Computed values

RPBE on rescaled r²SCAN geometries gives the bound vacancy–sulfur pair in Ta (space group Im-3m, no. 229) (relative to the vacancy-free host, S adjacent to 5 Ta, H2S as S source and H2 as by-product) (remark: not checked against measurements) an E_sol (no ZPE) of 0.63 eV and a dissolution energy with r2SCAN zero-point correction of 0.54 eV.